Task: estimate the r²SCAN result for aluminum at the Σ9 (221)[11̄0] symmetric tilt grain boundary in fcc rhodium (substituting for Rh 2.4 Å from the boundary plane, one solute atom per 0.87 nm²) (remark: this method missed its lab check).
Answer: E_seg relative to a substitutional site in bulk Rh (negative if bound) 0.08 eV